Ni2KSb2P2 in Immm, No. 71 was studied in DFT-PBEsol, where its formation energy from the elements equals -0.26 eV per atom.
Zn5TeS2Se2 in P1 was studied in optB88-vdW (remark: doubtful: it includes the strain energy of another functional's geometry), where its formation energy from the elements equals -0.73 eV per atom.
Within PET-OMat-S (machine-learned potential), Fe2Al in I41/amd is found to have a formation energy from the elements of -0.22 eV per atom.
Within PET-MAD-S 1.6 (machine-learned potential), YNa2KCl6 in R3, No. 146 is found to have a formation energy from the elements of -2.37 eV per atom.
Within DFT-PBEsol, In4Ti2Dy in I4/mmm, No. 139 is found to have a formation energy from the elements of -0.33 eV per atom.
Within vdW-DF-cx, TaW2Sn in Ama2 (remark: doubtful: it includes the strain energy of another functional's geometry) is found to have a formation energy from the elements of 0.18 eV per atom.
AuGaSe2 in P42/m was studied in DFT (LDA) (remark: doubtful: it includes the strain energy of another functional's geometry), where its formation energy from the elements equals -0.22 eV per atom.
LiK2Sb in Cmcm, No. 63 was studied in DFT-PBEsol, where its formation energy from the elements equals -0.47 eV per atom.